DFT results

Compound  Space group  Case  Theory  Remark  Result  experiment
HSnPS3  -  two-dimensional (2D) nanosheet  LAK  -  IP 6.0 eV  -
PbSiP2  P3m1, trigonal  at 2 GPa  PBE+D3(BJ)  -  lowest Γ-point phonon frequency excluding acoustic modes (imaginary reported as negative) 49.99 cm⁻¹  -
TaS2  -  two-dimensional (2D) nanosheet, +0.8% biaxial strain in its plane  PBE  -  WF 5.1 eV  -
Cs2HfS3  P21/m  -0.75% uniaxial strain along [001]  SevenNet-l3i5 (machine-learned potential)  -  average volume per atom 30 Å³/atom  -
Ga2Al2GeO8  C2/m, monoclinic  +1% uniaxial strain along [010], other dimensions held  HSE06@PBE  -  calculated energy band gap 4.8 eV  -
ordered In0.5Ga0.5Sb  P3m1, trigonal  -  PET-OMAD-S (machine-learned potential)  without LO-TO splitting  ω_max(Γ) 197 cm⁻¹  -
AuBiSbCl  R3m, rhombohedral  at 1 GPa  LDA  -  me* 0.25 m₀  -
Hf8Al4CN3  P-3m1, trigonal  +4.5% biaxial strain in the (0001) plane  PBE  -  near-Fermi-level density of states (DOS, window half-width ≈ 0.4 eV) 0.331 states/eV per atom  -
Heusler FeCo2In  Fm-3m  -1% uniaxial strain along [111]  PBEsol  -  net magnetic moment μ 1.3 Bohr magnetons per atom  -
Zr3Si2  P4/mbm, tetragonal  on the lattice of La3Si2  PBE  -  near-Fermi-level density of states (DOS, window half-width ≈ 0.2 eV) 1.253 states/eV per atom  -
MgV2F10  C2/m  -  PBE+U  -  a-axis length 8.543 Å; cell length b 6.380 Å; unit-cell edge length c 7.719 Å; lattice angle β of the conventional cell 117.0 deg  -
CsCl-type TmCd  Pm-3m  -  LDA  -  net magnetic moment μ 0.6 Bohr magnetons per atom  -
GeSe  -  two-dimensional (2D) nanosheet  HSE06  -  calculated energy band gap 1.2 eV  -
Sn2BiTaO6  R-3, rhombohedral  -  SevenNet-0 (machine-learned potential)  -  lowest Γ-point phonon frequency excluding acoustic modes (imaginary reported as negative) -72.59 cm⁻¹  -
α-Bi2O3  P21/c  -1.5% biaxial strain in the (010) plane  PBEsol  -  calculated energy band gap 2.1 eV  unstrained Bi2O3 (P21/c): band gap 2.8 eV (approximate)
kagome LuMn6Sn6  -  -  MACE-MPA-0 (machine-learned potential)  -  average volume per atom 18 Å³/atom  -
Hf2TiTaSi4  Pmm2, orthorhombic  -  r2SCAN  -  formation energy -0.4 eV/atom  -
ordered Ba0.5Sr0.5ZrO3  Amm2, orthorhombic  -  LDA  -  largest Zr–ligand distance in the first coordination shell 2.094 Å  -
CdHgZn2Te4  R3m  +2.25% biaxial strain in the (0001) plane, other dimensions held  Stillinger-Weber (force field)  -  strain energy 11.26 meV atom⁻¹; ⟨σ∥⟩ (tension positive) 2.490 GPa  -
TiSiN2O  P21, monoclinic  +4.5% biaxial strain in the (001) plane  LDA  -  strain energy 30.40 meV atom⁻¹; ⟨σ∥⟩ (tension positive) 8.191 GPa  -
CuPt-ordered In0.5Ga0.5As  -  -  PBEsol  -  B0 60 GPa  -
SnSb2Se2Te2  -  sheet, +3.2% uniaxial strain along a shortest lattice vector  r2SCAN  -  calculated minimum direct band gap 0.453 eV  -
LiZnP  F-43m  -  PBE+D3  -  me* 0.28 m₀  -
AuCl  -  two-dimensional (2D) nanosheet  PBE  doubtful  average nearest-neighbor distance ⟨dNN⟩ 2.364 Å; thickness t measured between outermost atomic centres 3.596 Å; a-axis length 6.142 Å; cell length b 6.209 Å; mean bond length between the Cl site and its 2 nearest neighbours 2.364 Å  -
VSi  Pnma, orthorhombic  -  LAK  doubtful: it includes the strain energy of another functional's geometry  formation energy -0.4 eV/atom  -
BeCd3S3Se  R3m, rhombohedral  -  PBEsol  -  me* 0.13 m₀  -
FePtPdNi  R3m, rhombohedral  +1% biaxial strain in the (10-10) plane  PET-OMat-S (machine-learned potential)  -  strain energy 2.461 meV atom⁻¹; ⟨σ∥⟩ (tension positive) 2.846 GPa  -
PdNi  R-3m, rhombohedral  -  PBEsol  -  near-Fermi-level density of states (DOS, window half-width ≈ 0.2 eV) 1.594 states/eV per atom; mean Fermi velocity ⟨vF⟩ 2.915 10⁵ m/s; electron spin polarization in an energy window around EF -76.22 %; largest atomic spin magnetic moment 0.803 μ_B  -
AlTaO4  P2/c, monoclinic  -  PBEsol  -  relative energy E_rel (reference: P-4m2 structure) -190.6 meV atom⁻¹  -
Cd5ZnS3Se3  P3m1  +1% biaxial strain in the (0001) plane  LAK  -  calculated minimum direct band gap 1.495 eV  -
Ge2SbAsTe5  P3m1, trigonal  +0.8% biaxial strain in the (0001) plane  rev-vdW-DF2  -  average volume per atom 29 Å³/atom  -
MoCr2Si6  C222, orthorhombic  -1.6% biaxial strain in the (001) plane  PET-OMAD-S+D3(BJ) (machine-learned potential)  -  average volume per atom 12 Å³/atom  -